Simulation summary

PBE0-D3(BJ) predicts that the gas-phase reaction SiCl(OiPr)3 → Si(OiPr)3 + Cl has a Si-Cl distance to the leaving ligand in the reactant of 2.069 Å, a total Wiberg-Mayer bond order to the leaving ligand of 0.81, a relaxed force constant of the bond that breaks of 249 N/m, a Bader charge on the leaving ligand in the reactant of -0.79 e and an electronic dissociation energy to unrelaxed fragments of 506 kJ/mol.

PBE0-D3(BJ) gives the gas-phase reaction Si(SiH3)Cl3 → Si(SiH3)Cl2 + Cl a Si-Cl distance to the leaving ligand in the reactant of 2.044 Å, a total Wiberg-Mayer bond order to the leaving ligand of 0.89, a relaxed force constant of the bond that breaks of 279 N/m, a Bader charge on the leaving ligand in the reactant of -0.75 e and an electronic dissociation energy to unrelaxed fragments of 445 kJ/mol.